DFT results

Compound & Space group & Theory & Result \\
\hline
vacancy-ordered double perovskite Cs$_2$ZrI$_6$ & - & r²SCAN+rVV10 & average Cs Bader charge 0.84 e; average Zr Bader charge 2.05 e; average I Bader charge -0.62 e \\
CaUV$_2$O$_9$ & Pmn2$_1$ & DFT-r2SCAN & average Ca Bader charge 1.68 e; average U Bader charge 3.09 e; average V Bader charge 2.28 e; average O Bader charge -1.04 e \\